Calculated properties

substitutional Mn on Ru sites at the Σ3 (112)[1$\bar{1}$0] STGB in CsCl-structured RuAl (4.59 solutes per nm² of boundary) was studied in r2SCAN (remark: the solute changed the boundary's structure), where its shortest manganese-ruthenium distance equals 2.54 Å, its shortest manganese-aluminum distance equals 2.57 Å, its Bader partial charge on the Mn solute equals 0.29 e, its grain boundary expansion relative to the clean boundary, measured along the boundary normal equals 0.00 Å and its manganese solute magnetic moment equals 3.41 μ_B.
Mn at the (11-23)[1-100] symmetric tilt grain boundary in hcp Ru (substituting for Ru, 1.21 solute atoms per nm²) was studied in r2SCAN, where its shortest manganese-ruthenium distance equals 2.67 Å, its Bader partial charge on the Mn solute equals 0.77 e, its grain boundary expansion relative to the clean boundary, measured along the boundary normal equals 0.00 Å and its manganese solute magnetic moment equals 3.68 μ_B.